Calculated properties

According to HSE06 hybrid DFT, Br on the S site (site 3 of 4) in PbSn$_{3}$S$_{4}$ (Pm) (substituted fraction x = 1/16) has a calculated widest DOS gap near the Fermi level E$_{F}$ of 0.791 eV and a calculated HOMO-LUMO energy gap ΔE$_{HL}$ of 0.000 eV.
At the r2SCAN meta-GGA level, the neutral vanadium vacancy (site 3 of 5) in V$_{12}$CuGe$_{3}$ (Pmmm) (32-atom simulation cell, with respect to the elemental phases) shows a formation enthalpy of 2.1 eV.
According to DFT (PBEsol), Au on the Pt site in Ba$_{2}$PtZn$_{2}$ (C2/m) (substituted fraction x = 1/6) has an electronic density of states near the Fermi level (within about 0.4 eV) of 0.641 states/eV per atom.
At the DFT (PBEsol) level, the neutral La vacancy (next to 1 As, 2 Bi and 3 Se) in La$_{4}$BiAsSe$_{2}$ (P2/m) (supercell of 32 atoms) shows an electronic density of states near the Fermi level (within about 0.4 eV) of 0.368 states/eV per atom.
At the DFT (PBEsol) level, Mg2LaAs2 (P-3m1) shows an electronic density of states near the Fermi level (within about 0.4 eV) of 0.374 states/eV per atom.
At the PET-MAD-S 1.6+D3(BJ) (machine-learned potential) level, Al7GeC4O4 (R3m) (middle pair) shows a pair interaction energy E$_{int}$ (negative values indicate attraction) of -0.191 eV.
According to r2SCAN meta-GGA, the ScCuSe$_{2}$(11$\bar{2}$0) surface (P3m1) (7.8 Å thick) has a surface energy of 0.6 J/m².
According to r2SCAN meta-GGA, the Fe$_{5}$Pt(11$\bar{2}$0) surface (R$\bar{3}$m) (7.7 Å thick) (remark: not the ground state) has a mean nearest-neighbor separation of 2.395 Å, a vertical distance between the film's topmost and bottommost nuclei of 6.034 Å and a min. internuclear distance of 2.383 Å.